{"compound": "PbSiF6", "space_group": "R-3m", "method": "r2SCAN shifted to the HSE06 gap", "onset of direct absorption at 1 per μm [eV]": 7.93, "theoretical onset above band gap [eV]": 0.24, "onset of direct absorption at 10 per μm [eV]": 7.99, "direct absorption at 589 nm [per μm]": 0.00, "efficiency of an ideal solar cell 0.5 μm thick by direct absorption [%]": 0.0}
{"compound": "PtCdBa3O6", "space_group": "R-3c", "method": "r2SCAN shifted to the HSE06 gap", "onset of direct absorption at 1 per μm [eV]": 4.10, "theoretical onset above band gap [eV]": 0.32, "onset of direct absorption at 10 per μm [eV]": 5.11, "direct absorption at 589 nm [per μm]": 0.00, "efficiency of an ideal solar cell 0.5 μm thick by direct absorption [%]": 0.0}
{"compound": "Y3NCl6", "space_group": "P-1", "method": "r2SCAN shifted to the HSE06 gap", "onset of direct absorption at 1 per μm [eV]": 5.05, "theoretical onset above band gap [eV]": 0.09, "onset of direct absorption at 10 per μm [eV]": 5.32, "direct absorption at 589 nm [per μm]": 0.00, "efficiency of an ideal solar cell 0.5 μm thick by direct absorption [%]": 0.0}
{"compound": "Gd3ONSe2", "space_group": "C2/m", "method": "r2SCAN shifted to the HSE06 gap", "onset of direct absorption at 1 per μm [eV]": 2.93, "theoretical onset above band gap [eV]": 0.16, "onset of direct absorption at 10 per μm [eV]": 3.52, "direct absorption at 589 nm [per μm]": 0.00, "efficiency of an ideal solar cell 0.5 μm thick by direct absorption [%]": 5.2}
{"compound": "Cu5La4BaO12", "space_group": "P4/m", "method": "r2SCAN shifted to the HSE06 gap", "onset of direct absorption at 1 per μm [eV]": 3.21, "theoretical onset above band gap [eV]": 0.45, "onset of direct absorption at 10 per μm [eV]": 3.26, "direct absorption at 589 nm [per μm]": 0.00, "efficiency of an ideal solar cell 0.5 μm thick by direct absorption [%]": 2.5}
{"compound": "ZnCaOS", "space_group": "Cmc21", "method": "r2SCAN shifted to the HSE06 gap", "onset of direct absorption at 1 per μm [eV]": 4.02, "theoretical onset above band gap [eV]": 0.08, "onset of direct absorption at 10 per μm [eV]": 5.00, "direct absorption at 589 nm [per μm]": 0.00, "efficiency of an ideal solar cell 0.5 μm thick by direct absorption [%]": 0.0}
{"compound": "C2H6SeSCl2", "space_group": "P21", "method": "r2SCAN+rVV10 shifted to the HSE06 gap", "onset of direct absorption at 1 per μm [eV]": 3.88, "theoretical onset above band gap [eV]": 0.08, "onset of direct absorption at 10 per μm [eV]": 3.92, "direct absorption at 589 nm [per μm]": 0.00, "efficiency of an ideal solar cell 0.5 μm thick by direct absorption [%]": 0.1}
{"compound": "SbCl5", "space_group": "P63/mmc", "method": "r2SCAN+rVV10 shifted to the HSE06 gap", "onset of direct absorption at 1 per μm [eV]": 3.37, "theoretical onset above band gap [eV]": 0.51, "onset of direct absorption at 10 per μm [eV]": 4.14, "direct absorption at 589 nm [per μm]": 0.00, "efficiency of an ideal solar cell 0.5 μm thick by direct absorption [%]": 1.7}